Simulation summary

Within r²SCAN+rVV10, for the best-conducting or the mean polarisation, TlPbTe2Cl2 (space group P-1) (remark: above a zero of ε1 at 2.60 eV that is too damped to count) is found to have an energy of the first plasmon for the polarisation of highest conductivity or averaged over polarisations of 9.54 eV. In₂Mg₂Pd (space group P4/mmm) was studied in r²SCAN+rVV10, for the best-conducting or the mean polarisation, where its energy of the first plasmon for the polarisation of highest conductivity or averaged over polarisations equals 11.84 eV.